Calculated properties

| formula | case | functional | E_vac(with adsorbate) − E_vac(without adsorbate) [eV] |
|---|---|---|---|
| hydroxylated α-Al2O3(0001) termination with 15.3 μ-OH/nm² | intact adsorbed butanal, adsorbate coverage of 0.73 per nm² | r2SCAN on r2SCAN+rVV10 geometries | -0.04 |